DFT results

Q: What does DFT-r2SCAN give for Ba3MoO6(100) (C2/m, monoclinic) (outermost layer O, subsurface Ba, from the bulk band edges)?
A: The EA is 1.55 eV.

Task: estimate the DFT-HSE06 result for Ge2SeS3(20-1) (Cm, monoclinic) (outermost layer S, subsurface S and 2 Ge, from the bulk band edges).
Answer: EA 4.33 eV

Q: What does DFT-HSE06 give for Sr2Si5N8(100) (Pmn21, orthorhombic) (outermost layer a half layer of Si2N4, subsurface Sr2Si3N4, from the bulk band edges)?
A: The EA is 1.64 eV.

Q: What does DFT-r2SCAN give for Ba4MnGa2S6F4(001) (Cmce, orthorhombic) (outermost layer a half layer of F, subsurface Ga, from the bulk band edges)?
A: The EA is 2.52 eV.

Task: estimate the DFT-HSE06 result for the (100) face of Te2O5 (ditellurium pentoxide) (P21, monoclinic) (outermost layer O, subsurface O, from the bulk band edges).
Answer: EA 6.32 eV

Q: What does DFT-HSE06 give for LaY3O6(001) (C2, monoclinic) (outermost layer YO2, subsurface YO, from the bulk band edges)?
A: The EA is 0.43 eV.

Task: estimate the DFT-r2SCAN result for ScAl2F9(0001) (P-3m1, trigonal) (outermost layer a half layer of F, subsurface Al, from the bulk band edges).
Answer: EA 4.24 eV

Q: What does DFT-HSE06 give for the (100) surface of Sr3SbP (Pnma) (ending in 2 Sr over Sb, from the bulk band edges)?
A: The EA is 0.99 eV.

Q: What does DFT-r2SCAN give for LaMo2SbO9(010) (C2/c, monoclinic) (outermost layer 2 Sb, subsurface 2 O, 2 O and 6 O, from the bulk band edges)?
A: The EA is 2.98 eV.

Task: estimate the r2SCAN+rVV10 result for AgCu2TaSe4(100) (P-42m, tetragonal) (outermost layer a half layer of Cu, subsurface 2 Se, from the bulk band edges).
Answer: EA 3.04 eV

Task: estimate the DFT-HSE06 result for SrIrTeO6(10-10) (P312, trigonal) (outermost layer SrO2, subsurface Ir, from the bulk band edges).
Answer: EA 2.86 eV

Q: What does r2SCAN+rVV10 give for the (130) surface of BaYCuTe3 (Cmcm) (ending in Cu over Ba, from the bulk band edges)?
A: The EA is 3.28 eV.

Task: estimate the DFT-r2SCAN result for the (10-11) surface of Sr3Mg2Cu2P4 (P-3m1) (ending in Cu over P, Sr, Mg and P, from the bulk band edges).
Answer: EA 2.62 eV

Q: What does DFT-HSE06 give for La2MoO5(101) (I4/m, tetragonal) (outermost layer O, subsurface La, from the bulk band edges)?
A: The EA is 2.77 eV.

Q: What does DFT-HSE06 give for the (10-14) face of CrF3 (chromium(III) fluoride) (R-3c, rhombohedral) (outermost layer a half layer of CrF, subsurface F, from the bulk band edges)?
A: The EA is 6.20 eV.

Task: estimate the DFT-r2SCAN result for cubic SZO(100) (Pm-3m, cubic) (outermost layer ZrO2, subsurface SrO, from the bulk band edges).
Answer: EA 1.05 eV

Task: estimate the DFT-HSE06 result for the (110) surface of Ta3N5 (Cmcm) (ending in 2 N over N, from the bulk band edges).
Answer: EA 4.00 eV

Q: What does DFT-r2SCAN give for Ta4Rh5Sb5(110) (I-4, tetragonal) (outermost layer a half layer of Sb, subsurface Rh, from the bulk band edges)?
A: The EA is 3.64 eV.

Q: What does DFT-r2SCAN give for the (210) surface of InAl3P4 (P-43m) (ending in half a plane of Al over P, Al (out of InAl) and P, from the bulk band edges)?
A: The EA is 4.09 eV.

Task: estimate the DFT-HSE06 result for CdZnS2(110) (I-42d, tetragonal) (outermost layer S, subsurface CdZn, from the bulk band edges).
Answer: EA 4.10 eV

Q: What does DFT-r2SCAN give for the (001) surface of Mg2C3 (Pnnm) (ending in Mg2C3 over Mg2C3, from the bulk band edges)?
A: The EA is 2.29 eV.

Q: What does DFT-HSE06 give for RbMnO2(110) (P-1, triclinic) (outermost layer Rb, subsurface Rb and Rb, from the bulk band edges)?
A: The EA is -0.60 eV.

Task: estimate the DFT-HSE06 result for the (0001) surface of Sc2(SO4)3 (R-3c) (ending in Sc over 3 O, from the bulk band edges).
Answer: EA 2.18 eV

Task: estimate the DFT-HSE06 result for InAlN2(110) (Pna21, orthorhombic) (outermost layer In, subsurface N, from the bulk band edges).
Answer: EA 3.38 eV

Q: What does DFT-HSE06 give for the (100) surface of Ag3FeF8 (P1) (ending in Ag over 4 F, from the bulk band edges)?
A: The EA is 7.08 eV.

Q: What does DFT-r2SCAN give for ZnGa2TeS3(001) (P1, triclinic) (outermost layer a half layer of Ga, subsurface Te, from the bulk band edges)?
A: The EA is 3.26 eV.

Task: estimate the DFT-HSE06 result for HgCdTe2(010) (Cm, monoclinic) (outermost layer HgCdTe2, subsurface HgCdTe2, from the bulk band edges).
Answer: EA 4.67 eV

Task: estimate the DFT-HSE06 result for orthorhombic yttrium molybdate(010) (Pbcn, orthorhombic) (outermost layer 2 O, subsurface 2 O, Mo and 2 Mo, from the bulk band edges).
Answer: EA 5.10 eV

Task: estimate the DFT-HSE06 result for the (110) face of FeF3 (iron(III) fluoride) (Pm-3m, cubic) (outermost layer a half layer of FeF, subsurface 2 F, from the bulk band edges).
Answer: EA 6.21 eV

Q: What does DFT-HSE06 give for C22H24CuN4O4(111) (P-1, triclinic) (outermost layer a half layer of H, subsurface a half layer of H and H, from the bulk band edges)?
A: The EA is 2.60 eV.

Task: estimate the DFT-r2SCAN result for the (01-12) surface of LiSr3RuO6 (R-3c) (ending in half a plane of LiSr over O, from the bulk band edges).
Answer: EA 1.46 eV

Task: estimate the DFT-HSE06 result for AgInSiSe4(001) (I-4, tetragonal) (outermost layer a half layer of In, subsurface 2 Se, from the bulk band edges).
Answer: EA 4.43 eV